Simulation summary

- half-Heusler NbIrSn: PBEsol on HSE06 bands + SOC electron mobility averaged over all directions at 300 K 511.3 cm2/V·s, mean μ<sub>e</sub> in the strained plane at 300 K 511.3 cm2/V·s, electron drift mobility at 300 K, perpendicular to the strain plane 511.3 cm2/V·s, p-type carrier mobility at 300 K (orientational average) 85.89 cm2/V·s, in-plane averaged hole mobility μ<sub>h</sub> (strained plane, T = 300 K) 85.89 cm2/V·s, out-of-plane hole mobility at 300 K (normal to the strain plane) 85.89 cm2/V·s